When tetragonal LaCu$_2$Au (P4/mmm, no. 123) is calculated with HSE, the bulk modulus is 62 GPa. We ran MACE-MPA-0 (machine-learned potential) on orthorhombic LaPdGaAl$_2$ (Imm2, no. 44) and found that its formation energy is -0.7 eV/atom. When rhombohedral Mg$_3$Zn$_4$O$_7$ (R3m, no. 160) (under biaxial strain of +3% in the (0001) plane) is calculated with r²SCAN, the lattice constant a is 3.322 Å, the lattice constant c is 53.90 Å, the density is 4.318 g/cm³, the mean distance to the nearest neighbour is 1.982 Å, the shortest distance from Mg to its first shell of neighbours is 1.982 Å and the longest distance from Mg to its first shell of neighbours is 2.010 Å. We ran r²SCAN on TaIr5 (Cmmm) (+0.75% biaxial strain in the (001) plane) and found that its volume is 15 Å³/atom. We ran HSE on Ga5PAs4 (I-4m2) and found that its volume is 22 Å³/atom. We ran r²SCAN on triclinic Pb$_3$SiGe$_8$ (P1, no. 1) and found that its mean distance from Si to its 4 nearest neighbours is 2.443 Å. We ran vdW-DF2 on triclinic TaNbW$_2$Mo$_8$ (P$\bar{1}$, no. 2) and found that its volume is 17 Å³/atom. We ran r²SCAN on trigonal Mg$_2$ZrN$_2$ (P$\bar{3}$m1, no. 164) and found that its lowest optical phonon at the zone centre (negative if imaginary) is 166.6 cm⁻¹. We ran r2SCAN+D3(BJ) on SrCa3S4 (P4/mmm) (+1.5% uniaxial strain along [110], other dimensions held) (remark: without LO-TO splitting) and found that its highest zone-center phonon frequency is 297 cm-1. We ran EAM (force field) on tetragonal MoPd$_6$Al (P4/mmm, no. 123) and found that its bulk modulus is 151 GPa. We ran HSE on trigonal SrMn$_2$Sb$_2$ (P$\bar{3}$m1, no. 164) (remark: not the ground state; doubtful: it relaxed to a cell whose proportions differ from the given one's by over 8%) and found that its formation energy is -0.7 eV/atom. When rhombohedral Ca$_2$Rh$_3$Zn (R$\bar{3}$m, no. 166) is calculated with r²SCAN (remark: without LO-TO splitting), the highest zone-center phonon frequency is 256 cm-1.